clean RuAl(110), surface Ru atom (bonded to 6 Al and 4 Ru, and to Pt of the adsorbate; level with the adsorbate-free surface's top heavy atom) beside intact adsorbed Pt(MeCp)Me3, adsorbed at a surface density of 1.00 × 10¹⁴ per cm²; r2SCAN+rVV10 (remark: partly dissociated, with a bond stretched by over 18%; at best metastable, as a reacted form is lower); smallest bonded Ru–Al distance: 2.54 Å; Ru-Al bond length (max): 2.65 Å; minimum Ru–Ru bond length: 2.92 Å; upper end of the Ru–Ru bond-length range: 3.07 Å; d(Ru–Pt_ads): 2.57 Å